DFT results

Mn substituting for Ru at the coincidence interface of RuAl(110) with Ta-terminated WC-type TaN(0001), one solute atom per 1.51 nm², matched at 6:10 surface cells, rotated by 24.7°, TaN strained by 1.6% and -0.5% | PBEsol (remark: not checked against measurements; an idealized interface, with no sites tried inside the TaN) | segregation energy from a substitutional site in bulk RuAl (negative if bound) (most stable site): 0.07 eV
Zn_Ru at the Σ3 (111)[1-10] STGB in CsCl-type RuAl, one solute atom per 0.62 nm² | r2SCAN (remark: not checked against measurements) | segregation energy from a substitutional site in bulk RuAl (negative if bound) (most stable site): -0.08 eV
W substituting for Al at the coincidence interface of RuAl(110) with Si-terminated 3C-SiC(111), one solute atom per 1.64 nm², matched at 13:20 surface cells, rotated by 16.1°, SiC strained by 0.8% and -1.3% | RPBE (remark: not checked against measurements; an idealized interface, with no sites tried inside the SiC) | segregation energy from a substitutional site in bulk RuAl (negative if bound) (most stable site): 0.11 eV
titanium substituted for aluminum at the coincidence interface of RuAl(110) and oxygen-terminated alpha-quartz SiO2(0001), substituting for Al 0.6 Å from the interface plane, one solute atom per 1.26 nm², matched at 10:6 surface cells, rotated by 0°, SiO2 strained by 1.1% and -1% | r2SCAN (remark: not checked against measurements; an idealized interface, with no sites tried inside the SiO2; the partner has distorted; may not be fully relaxed; the host has moments that may be an artifact; the interface was relaxed in a higher electronic state) | segregation energy from a substitutional site in bulk RuAl (negative if bound): 0.13 eV